DD-PBE0 run on amorphous InGaZnO₄ containing an F_i defect, E_F at the CBM, referenced to ½F₂ (remark: a learned potential made the glass; not checked against measurements) finished: standard deviation of the defect formation energy across sites (q = -1) = 0.24 eV